Calculated properties

HSE gives a defect pair of a Ti atom occupying a Zr lattice site and an O vacancy (Ti(Zr)–V(O)) in m-ZrO₂ (charge -1, spin 1/2, on the O site with 3 Zr at a mean 2.09 Å, about C1 symmetry, nucleus: Zr with 6 O at 2.04 to 2.29 Å, 3.36 Å from the atom with the most spin) (remark: hardly checked against measurements for such a metal; the isotropic part is numerically unsure by about 3 MHz; the isotropic part lacks core polarization) a ⁹¹Zr Fermi contact term A_iso of 16.1 MHz.